{"formula": "C15H10Br2N2O2", "sg": "P-1", "xc": "r2SCAN+rVV10", "average QTAIM charge of C [e]": 0.28, "average QTAIM charge of H [e]": 0.07, "average QTAIM charge of O [e]": -1.10, "average QTAIM charge of N [e]": -1.26, "average QTAIM charge of Br [e]": -0.07}